DFT (PBEsol) run on In₈P₃Sb₅ in Cm, no. 8, Cm configuration, 29% heteroatomic pairs finished: total energy minus that of the Cm configuration in which 54% of pairs are unlike = 8.349 meV/atom
HSE06 hybrid DFT run on Cu₂CaSiSe₃Te in Ama2, no. 40 (remark: doubtful: it includes the strain energy of another functional's geometry) finished: total energy minus that of the Cm configuration in which 54% of pairs are unlike = 6.419 meV/atom
MACE-MPA-0 (machine-learned potential) run on GaSc₂YN₄ in P1, no. 1, Cm configuration, 46% heteroatomic pairs finished: total energy minus that of the Cm configuration in which 54% of pairs are unlike = 19.09 meV/atom